r2SCAN meta-GGA run on N1 O3 Sr2 Ta1 [#63], neutral Sr vacancy defect (VSr), under strontium-rich conditions finished: formation energy without structural relaxation = 8.03 eV
r2SCAN+rVV10 run on HfGeTe [P4/nmm], neutral Ge vacancy, Ge-rich finished: formation energy without structural relaxation = 2.18 eV
r2SCAN+rVV10 run on Al4 Cd1 S1 Sb4 [#160], neutral Cd vacancy defect (VCd), under cadmium-rich conditions finished: formation energy without structural relaxation = 2.39 eV
r2SCAN meta-GGA run on orthorhombic perovskite lanthanum gallium oxide, neutral O vacancy defect (VO), under oxygen-rich conditions, 8d position at fractional coordinates 0.23, 0.54, 0.73 finished: formation energy without structural relaxation = 5.81 eV, net magnetic moment change Δμ = 0.0 Bohr magnetons
r2SCAN meta-GGA run on Au1 Ru1 Y2 [#123], neutral Ru vacancy defect (VRu), under ruthenium-rich conditions finished: formation energy without structural relaxation = 1.06 eV, net magnetic moment change Δμ = 0.0 Bohr magnetons
r2SCAN meta-GGA run on InAlP2 [I-42d], neutral Al vacancy, Al-rich (remark: ends as P on Al's site beside a vacancy of P) finished: formation energy without structural relaxation = 5.50 eV, net magnetic moment change Δμ = 1 Bohr magnetons
r2SCAN+rVV10 run on ordered CdTe0.5Se0.5 [#115], neutral Te vacancy defect (VTe), under tellurium-rich conditions finished: formation energy without structural relaxation = 3.32 eV, net magnetic moment change Δμ = 0.0 Bohr magnetons
r2SCAN meta-GGA run on Y3WB7 [Cmcm], neutral B vacancy, site 4c at 0 0.46 0.25, B-rich finished: formation energy without structural relaxation = 2.93 eV
r2SCAN meta-GGA run on As2 Ba2 O1 Zn2 [#194], neutral Zn vacancy defect (VZn), under zinc-rich conditions finished: formation energy without structural relaxation = 2.90 eV, net magnetic moment change Δμ = 0.0 Bohr magnetons
r2SCAN meta-GGA run on ordered MgSe0.8S0.2 [#71], neutral Mg vacancy defect (VMg), 2a site (0, 0, 0), Mg-rich conditions finished: formation energy without structural relaxation = 5.27 eV, net magnetic moment change Δμ = 0.0 Bohr magnetons
r2SCAN meta-GGA run on LaSiBO5 stillwellite [#144], neutral La vacancy defect (VLa), under lanthanum-rich conditions finished: formation energy without structural relaxation = 17.05 eV, net magnetic moment change Δμ = 1 Bohr magnetons
r2SCAN meta-GGA run on BaAl2O4 [P6322], neutral Ba vacancy, Ba-rich finished: formation energy without structural relaxation = 11.24 eV, net magnetic moment change Δμ = 2 Bohr magnetons
r2SCAN meta-GGA run on wolframite-type zinc molybdenum oxide, neutral O vacancy defect (VO), at (0.28, 0.39, 0.06), Wyckoff 4g, in the O-rich regime finished: formation energy without structural relaxation = 4.75 eV
r2SCAN meta-GGA run on In4 Ni1 Pr1 [#63], neutral Ni vacancy defect (VNi), under nickel-rich conditions finished: formation energy without structural relaxation = 0.81 eV, change in total magnetic moment excluding 4f moments = 0.0 Bohr magnetons
r2SCAN+rVV10 run on Cs1 Eu1 S4 Si1 [#19], neutral Si vacancy defect (VSi), under silicon-rich conditions (remark: ends as S on Si's site beside a vacancy of S) finished: formation energy without structural relaxation = 7.53 eV, net magnetic moment change Δμ = 2 Bohr magnetons
r2SCAN+rVV10 run on Nb2Te3 [C2/m], neutral Nb vacancy, site 4i at 0.17 0 0.38, Nb-rich finished: formation energy without structural relaxation = 1.87 eV, net magnetic moment change Δμ = 0.0 Bohr magnetons